First-principles data

When monoclinic Li1 Te2 V1 [C2/m] is calculated with r²SCAN, the modulus of the V atomic spin moment with SO coupling is 2.15 μ_B and the net spin magnetisation including spin-orbit coupling is 2.10 μB per formula unit.
When triclinic Co1 Mn2 O9 Sr4 [P1] is calculated with r2SCAN+U, the nearest-neighbour Mn–O distance is 1.83 Å, the nearest-neighbour Co–O distance is 2.11 Å and the nearest-neighbour Sr–O distance is 2.42 Å.
We ran r²SCAN on double perovskite Ba2ErRuO6 and found that its μ_net without 4f moments is 0.00 μB per formula unit.
We ran r2SCAN+rVV10 on monoclinic S4 Ta1 [C2/c] and found that its 44 component of the elastic stiffness tensor in Voigt notation is 9.3 GPa, its 55 component of the elastic stiffness tensor in Voigt notation is 30.1 GPa, its 66 component of the elastic stiffness tensor in Voigt notation is 8.0 GPa, its 15 component of the elastic stiffness tensor in Voigt notation is 43.6 GPa, its 25 component of the elastic stiffness tensor in Voigt notation is -0.3 GPa and its 35 component of the elastic stiffness tensor in Voigt notation is 11.8 GPa.
When monoclinic I6 K2 Rb1 Tl3 [C2/m] is calculated with r2SCAN+rVV10, the electron density-of-states effective mass is 0.49 m_e, the 300 K effective density of conduction-band states N_C is 8.6e+18 per cm³, the energy difference between the first and second conduction bands is 0.30 eV, the hole effective mass m_h* is 1.9 m_e, the density-of-states mass m_d* for holes is 1.9 m_e and the N_V (300 K) is 6.6e+19 per cm³.
We ran r²SCAN on TiNiGe [Pnma] and found that its mean Bader basin volume V_Bader of Ti is 10.3 Å^3, its mean Bader basin volume V_Bader of Ni is 13.2 Å^3 and its mean Bader basin volume V_Bader of Ge is 17.6 Å^3.
We ran r²SCAN on monoclinic Mg3 N6 U1 Y2 [C2/m] and found that its energy separation ΔE to the next valence band is 0.04 eV.
We ran HSE on tetragonal As2 Ce1 Mn1 O8 [I-4m2] and found that its computed minimum direct band gap is 2.77 eV.
When orthorhombic Ni2 Zr1 [Cmcm] is calculated with r²SCAN, the principal EFG component V_zz at the Zr site is -4.16 ×10²¹ V/m², the asymmetry parameter η of the Zr EFG tensor is 0.60, the absolute value of the nuclear quadrupole coupling constant of zirconium is 17.7 MHz and the highest-frequency Zr NQR line is 5.00 MHz.
We ran r²SCAN on hexagonal Gd2 In1 [P6_3/mmc] and found that its hyperbolic bandwidth is 0.00 eV and its average imaginary part of the interband relative permittivity (800–2500 nm) is 24.
When monoclinic Al3 C3 Ti4 W2 [C2/c] is calculated with r²SCAN, the unscreened plasma frequency is 2.89 eV, the v_F,rms is 3.67 ×10⁵ m/s, the interconnect figure of merit ρλ is 23.3 ×10⁻¹⁶ Ω m², the plasma frequency along the direction where it is lowest is 1.65 eV, the maximum plasma frequency is 3.47 eV and the resistivity–mean free path product along the best axis is 16.8 ×10⁻¹⁶ Ω m².
We ran HSE on monoclinic Ca3 P6 Sm2 U1 [C2/m] (remark: 4f levels left out) and found that its computed electronic band gap is 1.24 eV.
When triclinic C14H12ClN5 [P-1] is calculated with r2SCAN+rVV10, the bulk elastic modulus is 13 GPa.
We ran r2SCAN+rVV10 shifted to the HSE06 gap on LuBi3O4Cl4 [Amm2] and found that its direct absorption onset at α = 1 μm⁻¹ is 4.30 eV, its computed optical absorption onset relative to E_g is 0.45 eV, its direct absorption onset at α = 10 μm⁻¹ is 5.19 eV, its direct absorption coefficient at 589 nm is 0.00 per μm and its ideal solar cell efficiency for a 0.5 μm thick absorber with direct absorption only is 0.0 %.
When Cs2BaZn3F12 [R-3m] is calculated with r²SCAN, the principal EFG component V_zz at the Cs site is -3.97 ×10²¹ V/m², the asymmetry parameter η of the Cs EFG tensor is 0.00, the absolute value of the nuclear quadrupole coupling constant of cesium is 0.329 MHz, the highest-frequency Cs NQR line is 0.071 MHz, the principal EFG component V_zz at the Ba site is 8.00 ×10²¹ V/m² and the asymmetry parameter η of the Ba EFG tensor is 0.00.
When UCr4C4 [I4/m] is calculated with r²SCAN, the density of states at the Fermi level is 0.37 per eV per atom.
When orthorhombic Al1 Pt1 Ti2 [Immm] is calculated with r²SCAN, the 3d-projected electron count per Ti site in the occupied bands is 2.9, the band center ε_3d − E_F of occupied Ti states is -1.76 eV, the 5d-projected electron count per Pt site in the occupied bands is 8.9, the band center ε_5d − E_F of occupied Pt states is -4.04 eV, the 3p-projected electron count per Al site in the occupied bands is 2.5 and the band center ε_3p − E_F of occupied Al states is -3.10 eV.
When hexagonal Ca1 Cu4 Pd1 [P-6m2] is calculated with r²SCAN, the mean Bader basin volume V_Bader of Ca is 13.2 Å^3, the mean Bader basin volume V_Bader of Pd is 19.1 Å^3 and the mean Bader basin volume V_Bader of Cu is 14.9 Å^3.
When monoclinic Na2 Sb2 Se6 Ti1 [C2/m] is calculated with r2SCAN+rVV10, the nearest-neighbour Ti–Se distance is 2.57 Å, the nearest-neighbour Sb–Se distance is 2.80 Å and the nearest-neighbour Na–Se distance is 2.96 Å.
We ran r²SCAN on orthorhombic Be1 Ge1 N2 [Pna2_1] and found that its average Bader charge of Be is 1.73 e, its average Bader charge of Ge is 2.07 e and its average Bader charge of N is -1.90 e.
We ran r²SCAN on tetragonal Al5 Ca2 Ga2 [P4/mmm] and found that its ρ × λ (worst axis) is 25.0 ×10⁻¹⁶ Ω m².
When monoclinic Ce1 Na2 Sc2 Se6 [C2/m] is calculated with r2SCAN+rVV10, the energy separation ΔE to the next valence band is 0.00 eV.
When orthorhombic Ga9 Ni2 Sr3 [Immm] is calculated with r²SCAN, the hyperbolic bandwidth is 0.00 eV and the average imaginary part of the interband relative permittivity (800–2500 nm) is 37.
We ran r²SCAN on ScHf2Ag [Pmma] and found that its V/N is 21.2 Å³ per atom.
We ran r2SCAN+U on hollandite-type KCr4O8 and found that its magnetization M is 0.69 μ_B/atom. Experimentally, KCr4O8 (I4/m) has a saturation moment per atom of 0.68 μB.
When monoclinic S5 Tl2 Zr2 [C2/c] is calculated with r2SCAN+rVV10, the computed smallest same-k valence-to-conduction gap with SOC is 2.05 eV.
When rhombohedral Pb2 Se1 Te1 [R-3m] is calculated with r2SCAN+rVV10, the energy separation ΔE to the next valence band is 0.90 eV.
When La2SnTe4 [C2/m] is calculated with r2SCAN+rVV10, the formation energy relative to the convex hull is 126 meV per atom, the energy of cohesion is 4.44 eV atom⁻¹, the crystal density is 5.57 g/cm3 and the E_form (SOC) is -1.293 eV atom⁻¹.
When monoclinic barium bismuthate [C2/m] is calculated with r²SCAN, the 11 component of the elastic stiffness tensor in Voigt notation is 198 GPa, the 12 component of the elastic stiffness tensor in Voigt notation is 67.7 GPa, the 13 component of the elastic stiffness tensor in Voigt notation is 90.1 GPa, the 22 component of the elastic stiffness tensor in Voigt notation is 193 GPa, the 23 component of the elastic stiffness tensor in Voigt notation is 87.2 GPa and the 33 component of the elastic stiffness tensor in Voigt notation is 192 GPa.
When tetragonal Co2 Ge2 Sr1 [I4/mmm] is calculated with r²SCAN, the shear modulus G is 52.6 GPa, the elastic modulus (E) is 126 GPa, the Poisson's ratio ν is 0.20, the crystal density is 6.50 g/cm3, the bulk modulus under hydrostatic loading is 69.4 GPa and the A^U is 0.65.
When Y4GeAsS2 [P2/m] is calculated with r²SCAN, the ρ × λ (worst axis) is 26.5 ×10⁻¹⁶ Ω m².
When rhombohedral Se8 Ta1 Zr3 [R-3m] is calculated with r2SCAN+rVV10, the wavelength at the reflectance minimum is 400 nm and the reflectance at the local minimum of the reflection spectrum is 19 %.